First-principles data

crystal  symmetry  case  theory  remark  result
tetragonal ordered In0.5Al0.5P  P-4m2, tetragonal  face: (1 1 2)  a search for surface states (r2SCAN)  -  theoretical total extent of surface states into the band gap 0.35 eV; theoretical extent of occupied surface states into the band gap 0.00 eV; theoretical band gap narrowing due to unoccupied surface states 0.35 eV
tetragonal ordered Mg0.8Cd0.2O  I4/m, tetragonal  -  a search for surface states (r2SCAN)  may differ on a face or cut of like energy  theoretical total extent of surface states into the band gap 0.52 eV; theoretical extent of occupied surface states into the band gap 0.00 eV; theoretical band gap narrowing due to unoccupied surface states 0.52 eV
Ir2Si3S3  R-3  -  a search for surface states (r2SCAN)  may differ on a face or cut of like energy  theoretical total extent of surface states into the band gap 0.50 eV; theoretical extent of occupied surface states into the band gap 0.00 eV; theoretical band gap narrowing due to unoccupied surface states 0.50 eV
monoclinic AgGePH3I3  Cc, monoclinic  -  a search for surface states (r2SCAN)  -  theoretical total extent of surface states into the band gap 0.00 eV; theoretical extent of occupied surface states into the band gap 0.00 eV; theoretical band gap narrowing due to unoccupied surface states 0.00 eV
tetragonal ZnAl2P4H4  I-4, tetragonal  -  a search for surface states (r2SCAN)  a learned potential puts a cut that couldn't be used 0.06 J/m² lower  theoretical total extent of surface states into the band gap 0.47 eV; theoretical extent of occupied surface states into the band gap 0.47 eV; theoretical band gap narrowing due to unoccupied surface states 0.00 eV
Mg3In2AlP3Se3  Pmn21  -  a search for surface states (r2SCAN+rVV10)  -  theoretical total extent of surface states into the band gap 0.05 eV; theoretical extent of occupied surface states into the band gap 0.05 eV; theoretical band gap narrowing due to unoccupied surface states 0.00 eV
orthorhombic CdBeTe2  Pna21, orthorhombic  -  a search for surface states (r2SCAN+rVV10)  may differ on a face or cut of like energy  theoretical total extent of surface states into the band gap 0.00 eV; theoretical extent of occupied surface states into the band gap 0.00 eV; theoretical band gap narrowing due to unoccupied surface states 0.00 eV
chalcopyrite AgAlTe2  -  -  a search for surface states (r2SCAN+rVV10)  may differ on a face or cut of like energy  theoretical total extent of surface states into the band gap 0.03 eV; theoretical extent of occupied surface states into the band gap 0.00 eV; theoretical band gap narrowing due to unoccupied surface states 0.03 eV
orthorhombic In6As2Se5S  Pmm2, orthorhombic  face: (0 1 0)  a search for surface states (r2SCAN+rVV10)  -  theoretical total extent of surface states into the band gap 0.09 eV; theoretical extent of occupied surface states into the band gap 0.00 eV; theoretical band gap narrowing due to unoccupied surface states 0.09 eV
IrSbS  Pca21  -  a search for surface states (r2SCAN)  -  theoretical total extent of surface states into the band gap 0.45 eV; theoretical extent of occupied surface states into the band gap 0.36 eV; theoretical band gap narrowing due to unoccupied surface states 0.09 eV
cubic ZrTe3O8  Ia-3, cubic  -  a search for surface states (r2SCAN)  may differ on a face or cut of like energy; a learned potential puts a cut that couldn't be used 0.10 J/m² lower; the crystal distorts in a learned potential  theoretical total extent of surface states into the band gap 1.00 eV; theoretical extent of occupied surface states into the band gap 0.73 eV; theoretical band gap narrowing due to unoccupied surface states 0.26 eV
cubic antiperovskite Mg3SbN  -  face: (1 1 0), atoms: as cut  a search for surface states (r2SCAN+rVV10)  -  theoretical total extent of surface states into the band gap 1.22 eV
monoclinic ZnBe3Se4  Cm, monoclinic  -  a search for surface states (r2SCAN+rVV10)  may differ on a face or cut of like energy  theoretical total extent of surface states into the band gap 0.28 eV; theoretical extent of occupied surface states into the band gap 0.00 eV; theoretical band gap narrowing due to unoccupied surface states 0.28 eV
SrSiO2(OH)2  Cc  face: (0 1 0), atoms: as cut  a search for surface states (r2SCAN)  -  theoretical total extent of surface states into the band gap 1.28 eV; theoretical extent of occupied surface states into the band gap 0.18 eV; theoretical band gap narrowing due to unoccupied surface states 1.10 eV
Sr5(AsO4)3F  P63/m  -  a search for surface states (r2SCAN)  -  theoretical total extent of surface states into the band gap 0.18 eV; theoretical extent of occupied surface states into the band gap 0.18 eV; theoretical band gap narrowing due to unoccupied surface states 0.00 eV
orthorhombic BaAl4O7  Pmn21, orthorhombic  face: (1 0 0)  a search for surface states (r2SCAN)  may differ on a face or cut of like energy  theoretical total extent of surface states into the band gap 1.27 eV; theoretical extent of occupied surface states into the band gap 0.96 eV; theoretical band gap narrowing due to unoccupied surface states 0.31 eV
rhombohedral ScInO3  R-3, rhombohedral  -  a search for surface states (r2SCAN)  may differ on a face or cut of like energy  theoretical total extent of surface states into the band gap 0.58 eV; theoretical extent of occupied surface states into the band gap 0.33 eV; theoretical band gap narrowing due to unoccupied surface states 0.26 eV
Mg3(BO3)2  Pnnm  -  a search for surface states (r2SCAN)  -  theoretical total extent of surface states into the band gap 0.96 eV; theoretical extent of occupied surface states into the band gap 0.18 eV; theoretical band gap narrowing due to unoccupied surface states 0.78 eV
Mg2Be6Te3Se5  Pm  -  a search for surface states (r2SCAN+rVV10)  may differ on a face or cut of like energy  theoretical total extent of surface states into the band gap 0.14 eV; theoretical extent of occupied surface states into the band gap 0.00 eV; theoretical band gap narrowing due to unoccupied surface states 0.14 eV
monoclinic Sr3Ca3Pb8S14  Pm, monoclinic  -  a search for surface states (r2SCAN+rVV10)  may differ on a face or cut of like energy  theoretical total extent of surface states into the band gap 0.05 eV; theoretical extent of occupied surface states into the band gap 0.05 eV; theoretical band gap narrowing due to unoccupied surface states 0.01 eV
triclinic Mg11ZnP4N4  P1, triclinic  -  a search for surface states (r2SCAN)  may differ on a face or cut of like energy  theoretical total extent of surface states into the band gap 0.26 eV; theoretical extent of occupied surface states into the band gap 0.00 eV; theoretical band gap narrowing due to unoccupied surface states 0.26 eV
orthorhombic ordered BeTe0.5Se0.5  Pna21, orthorhombic  -  a search for surface states (r2SCAN+rVV10)  may differ on a face or cut of like energy  theoretical total extent of surface states into the band gap 0.22 eV; theoretical extent of occupied surface states into the band gap 0.00 eV; theoretical band gap narrowing due to unoccupied surface states 0.22 eV
Ga2Ge2O7  C2/c  -  a search for surface states (r2SCAN)  may differ on a face or cut of like energy  theoretical total extent of surface states into the band gap 0.37 eV; theoretical extent of occupied surface states into the band gap 0.27 eV; theoretical band gap narrowing due to unoccupied surface states 0.10 eV
MgSiN2  Pmc21  -  a search for surface states (r2SCAN)  -  theoretical total extent of surface states into the band gap 1.25 eV; theoretical extent of occupied surface states into the band gap 0.04 eV; theoretical band gap narrowing due to unoccupied surface states 1.20 eV
monoclinic CaScAl3O7  P21/c, monoclinic  face: (1 0 0), atoms: as cut  a search for surface states (r2SCAN)  -  theoretical total extent of surface states into the band gap 4.80 eV